First-principles data

At the DFT-PBEsol level, a sheet of NiO shows a mean density of states in a window of roughly ±0.4 eV centred on E_F of 0.894 states/eV per atom, an electron spin polarization in an energy window around E_F of -38.78 %, a largest normal-mode wavenumber at the simulation cell's Brillouin-zone center of 603.0 cm⁻¹ and a largest atomic spin magnetic moment of 0.813 μ_B.